DFT results

AuTh4Se3 (I4/mmm, No. 139) by r²SCAN+rVV10 -> formation enthalpy -1.5 eV/atom
ZnAlBS4 (I-4) by r²SCAN, averaged at 300 K, over all directions -> ⟨m_h*⟩ 1.49 mₑ
CdAlBiTe (Pmn2_1, No. 31) by r2SCAN -> density ρ 5.89 g cm⁻³, energy relative to competing phases -1 meV/atom, cohesive energy 2.59 eV/atom
BaAlBO4 (C2) by r2SCAN -> K_0 51 GPa
Y4AgS2 (I4/mmm) by r2SCAN -> formation enthalpy -1.3 eV/atom
LuAl7Ge8O28 (P1, No. 1), no spin by HSE06 -> calculated VBM–CBM gap 5.5 eV
Al3BC (P6_3cm, No. 185) by r2SCAN -> formation enthalpy -0.2 eV/atom
cubic BaZrO3 (Pm-3m), interstitial F by r²SCAN, against HSE06's band edges -> position of the defect's donor level below E_CBM 2.64 eV, acceptor CTL w.r.t. VBM 2.04 eV, min(E_T − E_V, E_C − E_T) for the deepest defect level 2.04 eV
Ga2Te5 (I4/m) by the study of doping limits (r²SCAN+rVV10, against HSE06's band edges) -> n-type doping limit (E_CBM − E_F) 0.29 eV, p-type pinning level E_pin − E_VBM 0.11 eV
YPd2Ga (Pnma), (101) surface by r2SCAN (remark: on (101), S next to Y, H to Pd) -> energy barrier for H2S dissociation from the molecularly adsorbed state (r²SCAN) 0.02 eV, r2SCAN saddle-point energy for H2S dissociation -0.863 eV
CrPd8 (I4/mmm, No. 139) by r2SCAN -> calculated VBM–CBM gap 0.0 eV
SrCa7Ge16O40 (C2, No. 5) by HSE06 -> formation enthalpy -2.1 eV/atom
Li4Ni2Fe5O12 (P21), (101) surface by r²SCAN+U -> adsorption energy for NH3 bound to a cationic metal or metalloid centre -0.96 eV
Sr3Bi2Se6 (Cmcm), neutral Se vacancy, Se-rich by HSE06+D3 -> defect formation enthalpy ΔH_f 2.5 eV
Ti3SnB (Pm-3m, No. 221) by r2SCAN -> density ρ 5.69 g cm⁻³, cohesive energy 5.23 eV/atom, total DOS at the Fermi energy 0.637 per eV per atom
Ta5B2P (I4/mcm, No. 140) by r2SCAN -> shear elastic modulus 184 GPa, modulus of elasticity 450 GPa
Pb4MnSn11Te16 (Cm, No. 8) by r²SCAN+rVV10 -> density ρ 6.84 g cm⁻³, energy relative to competing phases 19 meV/atom, cohesive energy 3.27 eV/atom
Ba3SrSn4O12 (Pmmm, No. 47) by r2SCAN -> formation enthalpy -2.5 eV/atom
CuGaTeSe (I2_12_12_1, No. 24) by r²SCAN+rVV10 -> net magnetization 0.0 μB per atom
Ce2Zn17 (R-3m), (0001) surface by RPBE -> RPBE ΔE_ads(*H) -0.17 eV, RPBE ΔE_ads(*S) -2.13 eV, RPBE adsorption energy of H relative to that of S 1.96 eV
LiGaSi2O6 clinopyroxene (C2/c, No. 15) by the study of doping limits (r²SCAN, against HSE06's band edges) -> n-type doping limit (E_CBM − E_F) 1.58 eV, p-type pinning level E_pin − E_VBM 1.64 eV
La9In4 (001) (I4/m, No. 87) by r2SCAN -> E_vac − E_F 3.1 eV
Ca3Ga3TaSi2O14 (P321), (10-10) surface by r2SCAN -> E_vac − E_VBM 6.7 eV
Sr3Al3N5 (10-1) (P-1, No. 2) by DD-RSH-CAM, as a correction to r²SCAN+rVV10 (remark: about 0.7 eV more on a face of like energy) -> depth of the valence band maximum below the vacuum level from DD-RSH-CAM 3.08 eV, DD-RSH-CAM electron affinity -0.89 eV